Task: estimate the r2SCAN+rVV10 result for the (100) surface of MnAuO3 (space group P21/m) (17.8 Å film) (remark: not the ground state).
Answer: work function Φ 5.68 eV

Q: What does PBEsol give for a (010) film of Ti5TaCo6 (about 12 Å thick ({110} on the underlying cubic axes))?
A: The work function Φ is 4.16 eV.